In₅AlNP₅ (P1), oxygen replacing nitrogen (O_N), on 1 of 4 sublattice sites by r2SCAN => substitution energy -2.6 eV
SO3 (P21/c), Pd substituting for S, 1 in 8 by r2SCAN (remark: doubtful: it includes the strain energy of another functional's geometry) => substitution energy 6.3 eV
tantalum niobium nitride Ta₇NbN₄ (P3m1), boron replacing nitrogen (B_N) (site 4 of 4), on 1 of 16 sublattice sites by MACE-MPA-0 (machine-learned potential) => substitution energy 1.5 eV
intermetallic CaNi₄Ga₈ (C2/m), platinum replacing nickel (Pt_Ni), on 1 of 8 sublattice sites by BEEF-vdW (remark: doubtful: it includes the strain energy of another functional's geometry) => substitution energy -0.4 eV
barium calcium manganese telluride BaCaMnTe₃ (Cmcm), arsenic replacing tellurium (As_Te) (6-fold site), on 1 of 18 sublattice sites by WC (remark: not the ground state; doubtful: it includes the strain energy of another functional's geometry) => substitution energy 0.9 eV
intermetallic Pt₇Al (Fm3̄m), mercury replacing aluminum (Hg_Al), on 1 of 4 sublattice sites by PBEsol => substitution energy 2.4 eV
sodium copper hafnium selenide NaCuHf₂Se₅ (P2₁/m), magnesium replacing copper (Mg_Cu), on 1 of 4 sublattice sites by r2SCAN => substitution energy -0.5 eV
platinum tin silicide Pt₂SnSi₂ (P6₃/mmc), aluminum replacing tin (Al_Sn), on 1 of 8 sublattice sites by BEEF-vdW => substitution energy -0.7 eV
iridium germanide IrGe₄ (P3₁21), tin replacing iridium (Sn_Ir), on 1 of 6 sublattice sites by LDA (remark: doubtful: it includes the strain energy of another functional's geometry) => substitution energy 3.0 eV
BaGe₂As₂ (P4₂mc), tellurium replacing arsenic (Te_As), on 1 of 16 sublattice sites by LDA (remark: doubtful: it includes the strain energy of another functional's geometry) => substitution energy 0.1 eV
scandium nickel boride ScNi₂B (P3₂12), cobalt replacing nickel (Co_Ni), on 1 of 18 sublattice sites by PET-OMat-S (machine-learned potential) => substitution energy 0.1 eV
intermetallic Mg₂Sc₃Hf (P4/mmm), copper replacing magnesium (Cu_Mg), on 1 of 8 sublattice sites by HSE06 => substitution energy 0.2 eV
intermetallic MgLaPd₄In₂ (R3̄m), lead replacing magnesium (Pb_Mg), on 1 of 4 sublattice sites by SCAN+rVV10 (remark: doubtful: it includes the strain energy of another functional's geometry) => substitution energy 1.8 eV
K2H6CoP2O8 (C2/m), S substituting for O (2-fold site), 1 in 16 by GAM (remark: doubtful: it includes the strain energy of another functional's geometry) => substitution energy 2.8 eV
Mo6GaSi (Pm-3), Nb substituting for Mo, 1 in 24 by r2SCAN => substitution energy -0.3 eV
nickel aluminum oxide NiAl₂O₄ (I4₁/amd), scandium replacing nickel (Sc_Ni), on 1 of 4 sublattice sites by r2SCAN => substitution energy -6.0 eV
HfNb2Al2 (P4/mbm), Ge substituting for Al, 1 in 12 by HSE06 => substitution energy -1.0 eV
Zn₄S₂SeTe (P4̄m2), phosphorus replacing sulfur (P_S), on 1 of 8 sublattice sites by SevenNet-0+D3(BJ) (machine-learned potential) => substitution energy 1.5 eV
yttrium gallium nitride Y₃GaN (R3̄m), silicon replacing gallium (Si_Ga), on 1 of 7 sublattice sites by r2SCAN+rVV10 => substitution energy 0.3 eV
CdAlSbTe (R3m), Zn substituting for Cd, 1 in 7 by r2SCAN => substitution energy 0.0 eV
anosovite-type Ta₃N₅, ruthenium replacing tantalum (Ru_Ta) (site 2 of 2), on 1 of 18 sublattice sites by HSE06 => substitution energy 6.1 eV
CuAs₇PS₇Br (P2₁/c), chlorine replacing bromine (Cl_Br), on 1 of 4 sublattice sites by MACE-MPA-0+D3(BJ) (machine-learned potential) => substitution energy -0.2 eV
Nb2W2S5Se3 (Pm), Te substituting for Se (site 1 of 3), 1 in 6 by rev-vdW-DF2 (remark: doubtful: it includes the strain energy of another functional's geometry) => substitution energy 0.9 eV
intermetallic La₃Cu₃Bi₄ (I4̄3d), selenium replacing bismuth (Se_Bi), on 1 of 16 sublattice sites by r2SCAN (remark: doubtful) => substitution energy -0.6 eV
NbMoSe₂Te₂ (P6̄m2), antimony replacing niobium (Sb_Nb), on 1 of 4 sublattice sites by rev-vdW-DF2 => substitution energy 3.3 eV
strontium gallium phosphide Sr₃Ga₂P₄ (C2/c), indium replacing gallium (In_Ga), on 1 of 8 sublattice sites by r2SCAN+SOC (remark: doubtful: it includes the strain energy of another functional's geometry) => substitution energy 0.3 eV
nickel rhodium sulfide NiRh₂S₄ (I4₁/amd), arsenic replacing sulfur (As_S), on 1 of 16 sublattice sites by PET-OMat-S (machine-learned potential) => substitution energy 0.6 eV
intermetallic CaLaIr (Pnma), hafnium replacing calcium (Hf_Ca), on 1 of 8 sublattice sites by r2SCAN => substitution energy 0.5 eV
magnesium silver chloride MgAgCl₃ (P3̄1m), aluminum replacing magnesium (Al_Mg), on 1 of 6 sublattice sites by LDA (remark: doubtful: it includes the strain energy of another functional's geometry) => substitution energy 2.9 eV
Mg2SiO4 (Cmc21), Ir substituting for Mg (4-fold site), 1 in 12 by rev-vdW-DF2 (remark: doubtful: it includes the strain energy of another functional's geometry) => substitution energy 7.6 eV
calcium titanate-type MgAl₂O₄, titanium replacing magnesium (Ti_Mg), on 1 of 6 sublattice sites by r2SCAN => substitution energy 1.9 eV
BeCu2Br4 (I-42m), Te substituting for Br, 1 in 20 by r2SCAN+rVV10 (remark: doubtful: it includes the strain energy of another functional's geometry) => substitution energy 2.0 eV